Within rSCAN, CN₂Ta₆ (P3̄1m, no. 162) (P3̄1m atomic arrangement with 33% mixed pairs) (remark: doubtful: it includes the strain energy of another functional's geometry) is found to have a relative energy vs. P312 ordering of 7.111 meV/atom.